First-principles data

| crystal | system | functional | remark | result |
|---|---|---|---|---|
| clean TiN(100) | reaction [C6H6N]* + CCTBA → [C6H6N]Co2(CO)5(C6H10)* + CO (CCTBA = dicobalt hexacarbonyl tert-butylacetylene) at a full inhibitor layer of aniline (bound by aniline → C6H6N* + ½ H2; 4.5 per nm²), 1.78 nm² periodic slab model | optB88-vdW//r²SCAN+rVV10 | not checked against measurements; from a constrained structure, not a true saddle | transition-state energy (relative to the separated reactants) 4.92 eV; activation barrier (from the adsorbed state) 5.73 eV |
| amorphous HfO2 with 6.7 OH per 100 Å² of surface | reaction [C2H2N3]* + HfCl4 → Cl* + [C2H2N3]HfCl3* at a full inhibitor layer of 1,2,4-triazole (bound by triazole + OH* → C2H2N3* + H2O; 4.2 per nm²), 1.19 nm² periodic slab model | r²SCAN+rVV10 | not checked against measurements; from a constrained structure, not a true saddle; one patch of a glass that a learned potential made | transition-state energy (relative to the separated reactants) -1.02 eV; activation barrier (from the adsorbed state) 0.38 eV |
| clean (0001) surface of ruthenium | reaction Hf(NMe2)4 → C8H23HfN4* + H* (by C-H scission; Hf(NMe2)4 = tetrakis(dimethylamido)hafnium) at a full inhibitor layer of butyl(dimethylamino)dimethylsilane (bound by SiMe2(nBu)(NMe2) → SiC8H20N* + ½ H2; 1.9 per nm²), less one molecule per cell,, cell footprint 1.57 nm², gas pressure set to 10 Pa | transition-state theory on r²SCAN+rVV10 | not checked against measurements; a higher saddle may lie on the way; an unconfirmed saddle; no path to this product was searched; the inhibitors move aside, over an unknown barrier; with estimated vibrations | log10 of the reverse rate constant in s⁻¹ (250 °C) 6.1 |
| bare Cu(110) | reaction Ru(tmm)(CO)3 → Ru(CO)3* + tmm* (Ru(tmm)(CO)3 = tricarbonyl(trimethylenemethane)ruthenium) at a full inhibitor layer of aniline (bound by aniline → C6H6N* + ½ H2; 3.7 per nm²), 1.08 nm² cell, gas at 10 Pa | transition-state theory on optB88-vdW//r²SCAN+rVV10 | not checked against measurements; a surface atom is drawn up, over an unknown barrier; from a constrained structure, not a true saddle; the final products' energy is unknown; with estimated vibrations | log10 of the net rate per site in s⁻¹, ignoring competing reactions (150 °C) -41.2; log10 of the net rate per site in s⁻¹, ignoring competing reactions (250 °C) -33.5; log10 of the net rate per site in s⁻¹, ignoring competing reactions (350 °C) -28.3 |
| Si(100)-(2×1), with one NH2 and one H on each dimer, and every NH2 on the same side of the row | reaction N-H* + RuCp2 → N-Ru(C5H5)* + CpH (RuCp2 = bis(cyclopentadienyl)ruthenium), 1.18 nm² cell | HSE06-D3(BJ)//r²SCAN+rVV10 | not checked against measurements | reaction energy (from the separated reactants to the adsorbed products) 1.20 eV; reaction energy (from the separated reactants to the separated products) 2.55 eV; reaction energy (from the separated reactants to the separated products, with the surface annealed) 1.65 eV; desorption energy of the gaseous product 1.35 eV |
| amorphous SiO2 with 4.1 OH per 100 Å² of surface | reaction [C7H5O2]* + Ru(EtCp)2 → EtCp* + [C7H5O2]Ru(EtCp) (Ru(EtCp)2 = bis(ethylcyclopentadienyl)ruthenium) at a full inhibitor layer of benzoic acid (bound by PhCOOH + OH* → C7H5O2* + H2O; 3.4 per nm²), cell footprint 1.45 nm², gas pressure set to 10 Pa | transition-state theory on optB88-vdW//r²SCAN+rVV10 | not checked against measurements; from a constrained structure, not a true saddle; one patch of a glass that a learned potential made; the slab has a lower form; with estimated vibrations | log10 of the rate constant of the reaction from the adsorbed state in s⁻¹ (250 °C) -41.6; log10 of the reaction probability per collision (250 °C) -50.3 |
| bare W(110) | H2 adsorbed on a full inhibitor layer of 1-hexyne (bound by BuCCH → C6H9* + ½ H2; 5.4 per nm²), 1.48 nm² cell | r²SCAN+rVV10 | - | change in the cell's dipole moment on adsorption (positive if its positive end points outward) 0.00 e Å; change in work function on adsorption 0.01 eV; zero-point correction to the adsorption energy 0.07 eV; harmonic entropy of adsorption (250 °C, 1 bar) -88 J/(mol K) |
| amorphous WO3 with 4.1 OH/nm² (model of the native oxide on W) | reaction O-H* + HfCl4 → O-HfCl3* + HCl at a full inhibitor layer of butylphosphonic acid (bound by BuPO3H2 + OH* → PC4H10O3* + H2O; 1.4 per nm²), less one molecule per cell,, 1.46 nm² periodic slab model | ωB97M-V//r²SCAN+rVV10 | not checked against measurements; one patch of a glass that a learned potential made | transition-state energy (relative to the separated reactants) -0.53 eV; activation barrier (from the adsorbed state) 0.70 eV; shift of the transition-state energy by the inhibitor (inhibited less uninhibited surface, each at its best site) 0.18 eV; reaction energy (from the separated reactants to the adsorbed products) -1.05 eV; reaction energy (from the separated reactants to the separated products) -0.99 eV |